Calculated properties

Within r2SCAN+U+rVV10, MgMnCl$_{6}$ in C2 is found to have a net magnetic moment of 0.38 μB per atom.

Within r²SCAN, La$_{2}$Mg$_{3}$Ag$_{4}$ in Cmce is found to have an electrons per atom (filled shells, La 5d) of 2.5, a band centre from the Fermi level (filled shells, La 5d) of -1.67 eV, an electrons per atom (filled shells, La 4f) of 0.1, a band centre from the Fermi level (filled shells, La 4f) of -1.45 eV, an electrons per atom (filled shells, Ag 4d) of 9.8 and a band centre from the Fermi level (filled shells, Ag 4d) of -5.15 eV.

Within r2SCAN+rVV10 shifted to the HSE06 gap, Ba3AgUS6 in R-3c is found to have a refractive index at 589 nm (across c) of 2.51 and a refractive index at 589 nm (along c) of 2.60.

LaGdOs2P2O2 in P4mm was studied in r²SCAN, where its quadrupole coupling size (Gd) equals 350 MHz, its highest NQR line (Gd) equals 175 MHz, its field gradient Vzz (O) equals -0.97 ×10²¹ V/m², its field gradient's asymmetry (O) equals 0.01, its quadrupole coupling size (O) equals 0.603 MHz and its highest NQR line (O) equals 0.181 MHz.

Within r2SCAN+rVV10, NH4Te2 in I-42m is found to have a quadrupole coupling size (H) of 0.209 MHz, a highest NQR line (H) of 0.158 MHz, a field gradient Vzz (Te) of -69.1 ×10²¹ V/m² and a field gradient's asymmetry (Te) of 0.00.

Au$_{7}$P$_{10}$I in P$\bar{3}$1m was studied in r2SCAN with spin–orbit coupling, where its valence spin splitting equals 0.00 meV, its valence spin splitting coefficient α equals 0.00 eV Å, its conduction spin splitting equals 0.00 meV and its conduction spin splitting coefficient α equals 0.00 eV Å.

Ni$_{2}$RuPt$_{3}$ in Cmmm was studied in r²SCAN, where its formation energy equals -0.05 eV per atom.

Sr12Ga6Al in Im-3 was studied in r²SCAN, where its electrons outside the atoms per formula unit equals 1.39.

BiNiSbO6 in P42nm was studied in r2SCAN+U, where its bulk over shear modulus equals 2.11, its longitudinal sound speed equals 6.14 km/s, its transverse sound speed equals 3.31 km/s, its mean sound speed equals 3.69 km/s, its Debye temperature equals 482 K and its minimum lattice thermal conductivity equals 1.4 W/(m K).

Ti$_{8}$In in I4/mmm was studied in r²SCAN, where its log moment slope with log volume equals 13.5 and its hydrostatic bulk modulus equals 103 GPa.

Within r2SCAN+rVV10, MnSbSe$_{2}$I in C2/m is found to have an elastic constant (C46) of 5.6 GPa.

Within r2SCAN+rVV10, K$_{9}$BiP$_{4}$S$_{16}$ in P2$_{1}$2$_{1}$2 is found to have an energy above hull of 0.0 meV/atom, a cohesive energy of 3.53 eV/atom, a density of 2.57 g/cm³ and a formation energy with spin-orbit coupling of -1.044 eV/atom.